Calculated properties

O on C's site next to S on C's site in 4H-SiC (P63mc) (4H polytype, charge +1, spin 1/2, on the hexagonal site of C and the hexagonal site of C, about C1 symmetry, nucleus: Si with 1 O at 1.87 Å, 2 C at 1.88 to 1.89 Å, 1 Si at 2.39 Å and 1 S at 2.48 Å, 3.1 Å from the atom with the most spin) was studied in HSE06 (remark: probably depends on the cell's size; sensitive to the k-mesh; rough, as it's sensitive to the k-mesh; the isotropic part lacks core polarization), where its principal ²⁹Si hyperfine value (smallest in size) equals -27.7 MHz, its principal ²⁹Si hyperfine value (middle in size) equals -29.5 MHz and its principal ²⁹Si hyperfine value (largest in size) equals -44.7 MHz.
Within HSE06, the P–Ti complex (PSi–TiSi) in β-Si₃N₄ (charge 0, spin 1/2, about C1 symmetry, nucleus: Si with 4 N at 1.67 to 1.74 Å, 2.98 Å from the atom with the most spin) (remark: the isotropic part lacks core polarization) is found to have a principal ²⁹Si hyperfine value (smallest in size) of -19.8 MHz, a principal ²⁹Si hyperfine value (middle in size) of -19.9 MHz and a principal ²⁹Si hyperfine value (largest in size) of -24.5 MHz.
The In–Cr complex (In_{Si}–Crᵢ) in c-Si (charge +1, spin 2, about Cs symmetry, nucleus: Si with 3 Si at 2.34 to 2.37 Å, 1 In at 2.58 Å and 1 Cr at 2.85 Å, 2.85 Å from the atom with the most spin) was studied in HSE06 (remark: the isotropic part lacks core polarization), where its principal ²⁹Si hyperfine value (smallest in size) equals -3.35 MHz, its principal ²⁹Si hyperfine value (middle in size) equals -3.49 MHz and its principal ²⁹Si hyperfine value (largest in size) equals -8.80 MHz.